[r²SCAN] HfZrO4 in Pc, Al on Zr's site next to La on Hf's site, polar orthorhombic phase, Hf and Zr in alternate (001) planes, charge -2 (remark: such values missed their lab check, which had only other elements): initial-state Zr 3d core-level shift ΔE_B with respect to the perfect crystal for the atom at 4.4 Å from the defect centre = -0.49 eV